Calculated properties

* hydroxyl-covered (0001) face of alpha-Al₂O₃ bearing 15.3 bridged OH groups per square nanometre, surface Al atom (bonded to 5 O; 1.4 Å below the adsorbate-free surface's top heavy atom) beside the adsorbed product of the step O-MoCl4* + H2O → O-MoCl3(OH)* + HCl (earlier: MoCl5 binds at O-H and loses Cl as HCl), surface coverage 0.73 nm⁻²: PBEsol ΔSCF on r²SCAN+rVV10 geometries (remark: its lab check passed, but had no case like this; the product may have lower forms) Al 2p3/2 BE shift from the substrate signal 0.38 eV